Computed values

Compound  Space group  System  Theory  Result
SrIn2O4  Pnma  -  Boltzmann equation in r²SCAN  wave-like tunneling fraction of the lattice thermal conductivity at 300 K from the Boltzmann transport equation with r2SCAN 6.04 %; ratio of maximum to minimum directional lattice thermal conductivity at 300 K from the Boltzmann transport equation with the r2SCAN functional 2.03; worst-direction phonon thermal conductivity k_ph at 300 K (Boltzmann transport, r2SCAN) 5.18 W/(m K); average relative linewidth ⟨Γ/ω⟩ at 300 K from the r2SCAN phonon Boltzmann equation 2.04 %; r2SCAN BTE lattice thermal conductivity at 300 K, averaged over x, y and z 7.11 W/(m K)
Nb3Se2  I4/mmm  -  PBEsol with the coupling to phonons, with spin-orbit coupling  Sommerfeld constant γ calculated with spin-orbit interaction 5.75 mJ/(mol K²)
(100) orthorhombic bismuth manganite surface  -  -  r2SCAN  E_vac − E_VBM 5.07 eV
Zr2Co12P7  P-6  -  r2SCAN  rigidity modulus 119 GPa; Young's modulus (Y) 305 GPa
hexagonal InGaO3  P6_3/mmc  -  AMSET (on r²SCAN's bands)  photodiode electron mobility μ_n 350.9 cm² V⁻¹ s⁻¹; μ_h (photodiode) 8.0 cm² V⁻¹ s⁻¹
Ba8In2Ga  C2/m  -  r2SCAN  maximum local moment m_max 0.31 Bohr magnetons; J_s 0.02 T; abs(P(E_F)) 81 %
Nd3Cu4Sn2Ge2  Immm  -  r2SCAN  intraband plasma energy at the r2SCAN level 2.95 eV; r2SCAN resistivity of a square wire of width 8 nm at 300 K 31.1 μΩ-cm; phonon-limited resistivity at 77 K from the Ziman formula (r2SCAN) 4.03 μΩ-cm; Drude relaxation time at 300 K (r2SCAN) 24.8 fs; phonon-limited (1/ρ)(dρ/dT) at T = 300 K from r2SCAN 0.353 % per K; electrical resistivity anisotropy ratio (max/min) 2.58
Hf3CBi  Pm-3m  -  r²SCAN+rVV10  E_f -0.26 eV/atom
ZrTi2N4  Cmcm  -  r2SCAN  bulk modulus K 260 GPa
HfIrZn  Cmcm  (001) surface  r2SCAN  WF 4.23 eV
magnesium orthotellurate  R-3  -  r2SCAN  volume 11.0 Å3/atom
BaBAsO5  P3121  -  r2SCAN  LTC in the direction of easiest heat flow at 300 K from the phonon Boltzmann equation at the r2SCAN level 2.76 W/(m K)